Simulation summary

With r²SCAN on r²SCAN+rVV10 geometries, we obtain for the reaction Ti-O + HCl → Ti-Cl + H-O of one molecule with one Ti-O bond in amorphous TiO2 (at one 1.92 Å bond picked for a low transition state, with the attacked Ti bonded to 5 O, and the leaving O to 3 Ti at angles of 101° and 131° to the bond) (remark: the same calculation in r2SCAN+rVV10 missed its lab check on reaction energies; a learned potential made the glass; other bonds change too; the search is unsure in glasses with a metal; the attacked bond doesn't fully break) a reaction energy ΔE referenced to the isolated molecule and the bare glass, negative if favorable of 0.37 eV.
With PBEsol on r²SCAN geometries, we obtain for Sn on W's site in amorphous W39Si23N38 (mean over sites) (remark: not checked against measurements; a learned potential made the glass) an energy of substitution with Sn and W chemical potentials taken from the bulk elements of 1.38 eV.